{"compound": "splitting of surface-bound Si2H6 into 2 surface-bound SiH3 fragments on silicon-terminated NiSi2(111)", "method": "RPBE//rev-vdW-DF2", "remark": "a lower path, on which other bonds change too, may exist; the reactant is unbound in this method, so this means little", "reaction barrier measured from the adsorbed reactant [eV]": 1.07}
{"compound": "CH3CH2CH2C* → CH3CH2CHC* + H* on the Al-terminated θ-CuAl2(001) surface", "method": "optB88-vdW//rev-vdW-DF2", "remark": "the same calculation in rev-vdW-DF2 missed its lab check; the surface itself rearranges", "reaction barrier measured from the adsorbed reactant [eV]": 1.13}
{"compound": "Ru(C6H6)(chd)* dissociation to Ru(C6H6)* + chd* on the (10-15) surface of ruthenium", "system": "chd: 1,3-cyclohexadiene", "method": "r²SCAN+rVV10//rev-vdW-DF2", "remark": "the same calculation in rev-vdW-DF2 missed its lab check; the barrier may be too low, as DFT didn't follow the whole path; DFT didn't follow the whole path", "reaction barrier measured from the adsorbed reactant [eV]": 0.41, "energy of the activated complex relative to the reactant in the gas phase [eV]": -4.27}
{"compound": "H elimination from cyclo[CH2CH2CH2CHCH2CH2CHCH]* on Rh(211) to give cod* + H*", "system": "cod: 1,5-cyclooctadiene", "method": "r²SCAN+rVV10//rev-vdW-DF2", "remark": "the same calculation in rev-vdW-DF2 missed its lab check; the slab's lower magnetic state isn't used", "reaction barrier measured from the adsorbed reactant [eV]": 0.29}
{"compound": "reaction cyclo[CH(SiCl)CHCHCHCH]* → cyclo[CH(Si)CHCHCHCH]* + Cl* on Si-terminated hexagonal MoSi2(10-11)", "method": "r²SCAN+rVV10//rev-vdW-DF2", "remark": "the same calculation in rev-vdW-DF2 missed its lab check", "reaction barrier measured from the adsorbed reactant [eV]": 0.36}
{"compound": "loss of one F atom from adsorbed ZnF2 to the Ir(111) surface, leaving ZnF* and F*", "method": "rev-vdW-DF2", "remark": "this method missed its lab check", "reaction barrier measured from the adsorbed reactant [eV]": 0.15, "energy of the activated complex relative to the reactant in the gas phase [eV]": -1.20}
{"compound": "the reaction SiCl3I* → SiCl2I* + Cl* on Ru/Si-terminated CsCl-type RuSi(110)", "method": "optB88-vdW//rev-vdW-DF2", "remark": "the same calculation in rev-vdW-DF2 missed its lab check; only an estimate, as no saddle converged", "reaction barrier measured from the adsorbed reactant [eV]": 0.17, "energy of the activated complex relative to the reactant in the gas phase [eV]": -0.62}
{"compound": "loss of one O atom from adsorbed CHCHO to the Mo(110) surface, leaving C2H2* and O*", "method": "optB88-vdW//rev-vdW-DF2", "remark": "the same calculation in rev-vdW-DF2 missed its lab check", "reaction barrier measured from the adsorbed reactant [eV]": 0.09}